DFT results

Calculations on the (11-20) surface of FrKCl2 (R-3m) (7.0 Å film) with r²SCAN yield an electron affinity of 1.13 eV.